Calculated properties

- Pb1 Se5 Sn4 (space group I4/m), +1.2% strain applied along the [100] axis: GGA-PBEsol strain energy per atom 1.086 meV per atom, uniaxial stress (tension positive) 1.098 GPa